Within GGA-PBEsol, In$_{2}$AlAs$_{3}$ (Cmc2$_{1}$) is found to have an excess enthalpy over a mechanical mixture of P3m1 InAs and P3m1 AlAs of -0.072 meV atom⁻¹.